DFT results

Crystal	Space group	Case	Method	Remark	Result
silicon-I	-	In-vacancy pair (In_Si–V_Si), spin-1/2 defect with charge 0, near-C_2h configuration	DD-PBE0 on HSE06 geometries	sensitive to the k-mesh	total indium spin population 0.00 electrons; total silicon spin population 1.00 electrons
the aqueous equilibrium [TiF2(H2O)4]²⁺ + F⁻ ⇌ [TiF3(H2O)3]⁺ + H2O	-	-	PBE0-D3(BJ)/SMD//B3LYP-D4 with no outer waters	the same calculation in ωB97M-V/SMD missed its lab check; the method's mean absolute error on like measurements is 8.8 log units	log₁₀ K_bind (25 °C) 31.6
monoclinic zirconia	P21/c, monoclinic	Cr on the Zr site (Cr_Zr), total spin moment of 1 μB in the +1 charge state and 2 μB in the 0 charge state	DD-r2SCAN	such values missed their lab check	photoluminescence linewidth at 0 K for recombination of a conduction-band electron with the defect in charge state +1 0.58 eV
Heusler Rh2CuSn	Fm-3m, cubic	(111) single crystal, transport along [10-1], fully diffuse surface scattering (p = 0)	r2SCAN + a Boltzmann size-effect model	not checked against measurements; its bulk resistivity comes from a calculation that missed its lab check	ρ(295 K) of a square wire, w = h = 5 nm 34.7 μΩ·cm; ρ(295 K) of a square wire, w = h = 10 nm 19.8 μΩ·cm; ρ(295 K) of a square wire, w = h = 20 nm 12.2 μΩ·cm
β-silicon nitride	-	C-H pair (C_N–H_i), charge -1, spin 1/2, on the N site with 3 Si at a mean 1.74 Å, about Cs symmetry, nucleus: N with 3 Si at 1.70 to 1.73 Å, 1.73 Å from the atom with the most spin	HSE06	this charge is never the stable one	spin-up minus spin-down p occupation in the atom's PAW sphere 0.025 electrons
the gas-phase dissociation GaBr3(CO) → GaBr2(CO) + Br	-	-	CCSD(T)//ωB97X-D3(BJ)	not checked against measurements	D_0 3.64 eV
a-Si:H with C_H = 10 at.% (simulation cell: H12Si108)	-	reaction Si-H + H2O → Si-OH + H2 of one molecule with one Si-H bond, at one 1.49 Å bond picked as typical, with the attacked Si bonded to H at 1.49, H at 1.49, Si at 2.30 and Si at 2.30 Å, and the leaving H to 1 Si	r2SCAN+rVV10	a learned potential made the glass; some cells of the glass have a lower form	ZPE(pre-reaction complex) − ZPE(free molecule) − ZPE(empty glass) 0.08 eV; ΔE_ZPE at the TS (vs. free gas + empty glass) -0.05 eV; zero-point contribution to the reaction energy (referenced to the isolated molecule and the empty glass, by-product in the gas phase) -0.15 eV
Ga2O3 in the amorphous phase	-	Ga atom (bonded to 4 O; 2.25 Å from the defect) at an O vacancy holding two H (charge +2; as one H on metal and a hydroxyl; the missing O was bonded to 3 Ga; nearest metals Ga at 1.8 Å, Ga at 1.9 Å, Ga at 2.2 Å, Ga at 2.8 Å and Ga at 2.9 Å)	r2SCAN	such values missed their lab check; a learned potential made the glass	gallium-71 quadrupolar coupling C_Q 13.8 MHz; quadrupolar asymmetry parameter η_Q 0.78